crystal	case	functional	remark	result
Si	indium interstitial, in the lowest-energy configuration along its migration path	PBEsol	a rival form or path lies close; the same calculation in r2SCAN missed its lab check	lowest principal value of the elastic dipole tensor for q = +1, E<sub>F</sub> = E<sub>VBM</sub> (positive = expansive) 8.7 eV; intermediate principal value of the elastic dipole tensor (positive = expansive) for charge state +1, Fermi level at the VBM 8.7 eV; largest principal elastic dipole component, q = +1, Fermi level referenced to and set at the VBM (positive sign for lattice dilation) 16.8 eV
hydroxylated α-Al<sub>2</sub>O<sub>3</sub>(0001) surface with 15.3 bridging OH groups per nm²	band of the O-H stretch of hydrogen-bonded OH bonded to two Al and Mo (the lower in wavenumber of 2 such; one mode per cell) at the reacting site after the step O-H* + MoOCl4 → O-MoOCl3* + HCl, supercell cross-section 1.4 nm²	rev-vdW-DF2	such values missed their lab check in r2SCAN+rVV10; the product may have lower forms	harmonic wavenumber 3263 cm⁻¹
WCl5 adsorbed on bare amorphous InGaZnO4	coverage 0.86 per nm², intact	r²SCAN+rVV10	partly dissociated, with a bond stretched by over 18%; one small patch, and a learned potential made the glass; a bond of the surface opens	length of the shortest adsorbate-to-surface Cl-Zn bond 2.31 Å; length of the shortest adsorbate-to-surface Cl-Ga bond 2.20 Å; length of the shortest adsorbate-to-surface W-O bond 1.79 Å; largest change in W–Cl bond distance upon adsorption 0.430 Å
GaN(0001) with a mixed termination of 75% Ga–OH and 25% Ga–H<sub>2</sub>O, after Cl replaces 8.6 × 10¹⁴ OH per cm²	reaction OH(surface) + HCl(g) → Cl(surface) + H2O(g), 1.05 nm^2 surface supercell	HSE06//r²SCAN+rVV10	not checked against measurements; a rebuilt layer, which a real surface needn't reach; the polar slab has an unscreened field; the starting surface has a lower form	avg. reaction energy, zero to current coverage -0.27 eV; mean differential reaction energy over the coverage step from 5.7 per nm² to this coverage 0.14 eV
*NH<sub>3</sub> + *Cl → *NH<sub>2</sub> + *HCl on the mixed Al/Rh-terminated RhAl(110) surface	-	r²SCAN+rVV10//rev-vdW-DF2	not checked against measurements	reaction energy at infinite separation of the adsorbed species 1.60 eV
β-N<sub>4</sub>Si<sub>3</sub>	gold interstitial, lowest-energy structure taken separately for each charge	DD-r²SCAN	not checked against measurements	V<sub>rel</sub> (q = +1, E<sub>F</sub> = VBM) 4.7 Å³; relaxation volume ΔV<sub>rel</sub> of the +1 charge state, Fermi energy at the conduction band edge 7.0 Å³; strain derivative of the defect formation energy, dE_f/dε, for biaxial tension in the (001) plane, q = +1, E<sub>F</sub> at the VBM -187 meV/%; strain sensitivity of the charged-state formation energy at the VBM, q = +1, uniaxial tensile stress along [100], signed per unit tensile strain -54 meV/%
3C-CSi	phosphorus interstitial	HSE06	a lower state may be missing; this method missed its lab check	lowest thermodynamically stable charge state 0.00 e
formation of the F⁺ fragment ion from gaseous TeOF<sub>3</sub>⁺ by neutral loss of TeOF<sub>2</sub>	-	ωB97M-V//ωB97X-D3(BJ)	not checked against measurements; a ground state's spin is unsure	ΔE<sub>diss</sub>(0 K) 8.38 eV